DFT results

AmCl3 (P63/m), (10-10) surface, 12.7 Å film by PBEsol => mean distance to the nearest neighbour 2.809 Å, distance between the film's outermost nuclei 11.62 Å, shortest distance between two atoms 2.754 Å
K2LaBiSe4 (P2/m) by WC => volume 30.6 Å³ per atom
MgNi2In4 (R-3m) by OFR2 => density of states within about 0.2 eV of the Fermi level 0.473 states/eV per atom
Sr5CaHfO8 (Immm) by LDA (remark: doubtful) => hole mass (harmonic mean over directions) 1.425 m_e
Ba2CaCr2O6 (I4/mmm), neutral point defect Va_{O} (next to 1 Cr), periodic cell with 44 atoms by r2SCAN+rVV10 (remark: doubtful: the moment doesn't fit the electron count, so bands are partly filled on this k-mesh) => net spin moment of the cell 24.22 μB, largest spin moment on one atom 2.833 μB
MgAl2O4 (I4_1/amd), point defect W_{Mg}, 1-in-4 replacement by r2SCAN => substitution energy 9.62 eV
hexagonal Pd2Si, point defect Mn_{Si} (site 1 of 2), x_Mn = 16.7% by LDA => density of states within about 0.4 eV of the Fermi level 0.351 states/eV per atom, spin polarisation near the Fermi level 9.21 %, net spin moment of the cell 4.587 μB, largest spin moment on one atom 3.851 μB
Zr3Cu4Si4 (C2/m) by TASK => density of states within about 0.4 eV of the Fermi level 0.373 states/eV per atom
PdAg3 (Pmmn), neutral point defect Pd_{Ag} (site 2 of 2), Pd-rich environment, 32 atoms per supercell by r2SCAN => formation energy -0.14 eV
La2Rh4AgAs3 (P-4m2), neutral Ag-on-La antisite, 30-atom cell by WC => density of states within about 0.4 eV of the Fermi level 0.558 states/eV per atom
Mn2Rh3Ge, (010) film, ≈13-Å-thick layer, indices in the ordered crystal's lattice basis by PBEsol => density of states within about 0.2 eV of the Fermi level 0.613 states/eV per atom, spin polarisation near the Fermi level 43.45 %, largest spin moment on one atom 3.937 μB
AgAuCuSn (P3m1) by r2SCAN+D3(BJ) => density of states within about 0.2 eV of the Fermi level 0.366 states/eV per atom, mean Fermi velocity 9.638 10⁵ m/s
Ti2TaGe2 (P4/mbm), (100) face, t_film = 13.5 Å by HSE06 => density of states within about 0.2 eV of the Fermi level 0.534 states/eV per atom
Mn3Ni (P63/mmc), (0001) surface, 7.8 Å film by mBEEF => work function 5.28 eV
Zr6CoSn2 (P-62m), neutral point defect Co_{Sn}, relative to the pure elements, supercell of 27 atoms by LDA (remark: doubtful: it includes the strain energy of another functional's geometry) => formation energy 2.09 eV
RhPt2 (I4/mmm), point defect Ni_{Rh}, 1-in-9 replacement by r2SCAN (remark: doubtful) => net spin moment of the cell 11.8 μB